formula, symmetry, system, theory, remark, result
gas-phase dissociation SiH2(SMe) → SiH(SMe) + H, -, -, PBE0-D3(BJ)//ωB97X-D3(BJ), not checked against measurements, bond dissociation energy at 0 K 2.28 eV
nickel monosilicide, "Pnma, no. 62", "suspended 1.26 nm diameter [001]-oriented nanowire, 58 atoms per repeat, as Ni29Si29", RPBE on rescaled r²SCAN geometries, this method missed its lab check on elements' work functions; partly reconstructed from the ideal cut, work function 4.44 eV